Calculated properties

Compound  Case  Method  Remark  Calculated mean energy of the lowest minority-spin Sn p level in the gap (above the valence band edge) [eV]  Calculated bottom of the lowest minority-spin Sn p level in the gap (above the valence band edge) [eV]  Calculated top of the lowest minority-spin Sn p level in the gap (above the valence band edge) [eV]  Filling of the lowest minority-spin Sn p level in the gap [%]  Share on Sn of the lowest minority-spin Sn p level in the gap [%]
hexagonal GaN (P63mc) with Sn substituting for 2.78% of the N atoms (1.2×10²¹ cm⁻³)  periodic charge-neutral doping, pristine r2SCAN lattice constants, SOC not included  HSE06 on r2SCAN geometries  not checked against measurements  1.65  1.48  1.78  100  36